DFT results

1. In<sub>2</sub>SnO<sub>2</sub> in P-3: r²SCAN+rVV10 volume 17.7 Å³/atom
2. TiMn<sub>7</sub>Ni<sub>8</sub>Sb<sub>8</sub> in F-43m: r²SCAN mass density 7.58 g/cm3, E<sub>hull</sub> (compound itself excluded from the hull) 2 meV/atom, E<sub>coh</sub> 3.95 eV atom⁻¹, DOS(E<sub>F</sub>) 0.30 per eV per atom